Calculated properties

Within r²SCAN, polar orthorhombic (Pca21) ZrO2 with Ga on 6.25% of the cation sites and Nb on 6.25% of the cation sites (stress-free, one quasi-random Zr28Ga2Nb2O64 cell, uniform polarization reversal with the polar and spacer layers swapping roles) (remark: not checked against measurements) is found to have a total energy change on polarization reversal with the dopant configuration frozen of 8.2 meV per formula unit and a c-axis spontaneous polarization, half the polarization change on switching of 44.8 μC/cm².
Within HSE06 ΔSCF on r2SCAN geometries, an In atom (with a share of the trapped electrons; neighbours O at 2.13, 2.17, 2.20 and 2.63 Å; nearest metal In at 2.92 Å; 4.36 Å from the defect) at interstitial H (charge -1; as a hydroxyl; nearest metals Ga at 2.4 Å, Zn at 2.6 Å, In at 2.8 Å, In at 2.9 Å and Ga at 3.2 Å) in amorphous In-Ga-Zn oxide (In:Ga:Zn = 1:4:1) (remark: not checked against measurements; a learned potential made the glass; metals trap two of the electrons, and in HSE06 such forms are almost never as stable as charge +1; without the cell's charged background, about 0.2 eV higher per unit of positive charge) is found to have a XPS chemical shift ΔEb of the In 3d level relative to its mean in the defect-free film of -0.77 eV.
Within RPBE on r2SCAN geometries, substitutional Au on the Ni site in nickel monosilicide in Pnma (chemical potentials bounded by the elemental phases or spontaneous vacancy formation, competing compounds not considered) (remark: not checked against measurements) is found to have a solution energy of Au under Ni-rich conditions, relative to bulk Au of 1.72 eV and a solution energy of Au under Si-rich conditions, relative to bulk Au of 0.79 eV.
a system of two uncharged Tc atoms in free space (lowest electronic state found, relative to the separated-atom limit) was studied in scalar-relativistic ωB97M-V (remark: not checked against measurements), where its interaction potential at an internuclear distance of 0.3 Å equals 10919.8 eV, its interaction potential at an internuclear distance of 0.35 Å equals 7470.9 eV, its interaction potential at an internuclear distance of 0.4 Å equals 5238.3 eV, its interaction potential at an internuclear distance of 0.45 Å equals 3678.9 eV, its interaction potential at an internuclear distance of 0.5 Å equals 2666.7 eV and its interaction potential at an internuclear distance of 0.6 Å equals 1511.5 eV.
Within DLPNO-CCSD(T)/CBS//B3LYP-D4 plus ωB97M-V/SMD solvation, the aqueous oxidation of the Si-H bond of SiH(SiH3)2-H (a cluster model of silicon) by H2O2 with NH3 (3 further explicit waters, etchant at 1 mol/L, its parts already together, an alternative to the lowest path found, one-step oxidation) (remark: this method missed its lab check) is found to have a Δ‡G at 25 °C (greatest increase from the reactants or any preceding local minimum) of 103.3 kJ mol⁻¹.
polar orthorhombic HfO2 (space group 29) with cation-site Y at 6.25% and compensating O vacancies on 1.56% of the O sublattice (coherently strained (001) film, +1% biaxial, disorder represented by one Hf30Y2O63 quasirandom cell, single ferroelectric domain, 1-axis long, 3-axis parallel to the fluorite-referenced polarization) was studied in r2SCAN+rVV10 (remark: not checked against measurements), where its substrate-clamped piezoelectric constant d33,f in the out-of-plane direction equals -4.32 pm/V.
an isolated pair of neutral Tc and Rh atoms (lowest electronic state found, relative to the separate atoms) was studied in scalar-relativistic CCSD(T) (remark: not checked against measurements; less sure, as one determinant describes the pair poorly), where its interaction potential at an internuclear distance of 1 Å equals 186.7 eV.
the hafnium vacancy on the Hf/Si-terminated (001) face of HfSi in the FeB structure (ideal surface with the energetically preferred termination) was studied in PBEsol + transition-state theory with r2SCAN vibrations (remark: the same calculation in r2SCAN missed its lab check on pure metals' adatoms; this ideal face wouldn't be stable in equilibrium), where its log10 of the surface-defect hopping diffusivity in cm²/s at 300 °C, parallel to [010] equals -17.1, its lg(δD) for surface mass transport parallel to [010], δD in cm³/s, T = 100 °C, stoichiometric crystal equals -42.3, its lg(δD) for surface mass transport parallel to [010], δD in cm³/s, T = 300 °C, stoichiometric crystal equals -30.8 and its lg(δD) for surface mass transport parallel to [010], δD in cm³/s, T = 400 °C, stoichiometric crystal equals -27.6.
Within LDA on r2SCAN geometries, the I2 stacking fault on (0001) in AlN in P63mc (under 2% tensile biaxial strain in the plane) (remark: not checked against measurements) is found to have a fault energy per unit area of 274 mJ/m².
The reaction O-H* + Ge2H6 → O-GeH2(GeH3)* + H2 on amorphous Si2N2O with surface coverages of 1.7 nm⁻² for NH2, 3.4 nm⁻² for OH and 3.4 nm⁻² for NH (1.18 nm² surface unit cell) was studied in rev-vdW-DF2//r2SCAN+rVV10 (remark: not checked against measurements; its edge-sharing tetrahedra may be unusually reactive; one patch of a glass that a learned potential made; the slab has a lower form), where its reaction energy with the products still adsorbed, referenced to the separated reactants equals -0.23 eV, its energy of the separated products relative to the separated reactants equals -0.18 eV, its reaction energy including product desorption, relative to the separated reactants, with the surface annealed equals -0.28 eV and its product desorption energy equals 0.06 eV.
Ca2Pt2Cd in Immm (r2SCAN structure, axes a < b < c) was studied in HSE06, where its areal ballistic conductance for transport normal to the (001) plane equals 0.376 ×10¹⁵ S/m², its areal ballistic conductance for transport normal to the (100) plane equals 0.571 ×10¹⁵ S/m², its areal ballistic conductance for transport normal to the (010) plane equals 0.522 ×10¹⁵ S/m², its areal ballistic conductance for transport normal to the (110) plane equals 0.569 ×10¹⁵ S/m², its areal ballistic conductance for transport normal to the (101) plane equals 0.569 ×10¹⁵ S/m² and its areal ballistic conductance for transport normal to the (011) plane equals 0.493 ×10¹⁵ S/m².
Within r2SCAN+rVV10, a Cl atom (bonded to 3 Ir of the surface) of reacted SiHCl3 (split into Cl2Si (on Ir), H (on Ir) and Cl (on Ir)) on bare Ir(111) slab (surface concentration Γ = 0.98 nm⁻²) (remark: other products may be lower) is found to have a d_min(Cl_ads–Ir_surf) of 2.48 Å, a longest adsorbate–surface Cl–Ir bond of 2.49 Å and a height h above the top non-H atom of the adsorbate-free slab of 1.9 Å.